First-principles data

[GGA-PBEsol] orthorhombic Au2Al in Immm, orthorhombic, same cell size and shape as Cd2Al: ⟨dNN⟩ (Au site, 12-fold coordination) = 3.058 Å
[r²SCAN] Hf2Ti4AuSb in Pm: ⟨dNN⟩ (Au site, 12-fold coordination) = 2.933 Å
[GGA-PBEsol] monoclinic Au2In in C2/m, monoclinic: ⟨dNN⟩ (Au site, 12-fold coordination) = 2.987 Å
[r²SCAN] AlAu7 in P2/m: ⟨dNN⟩ (Au site, 12-fold coordination) = 2.902 Å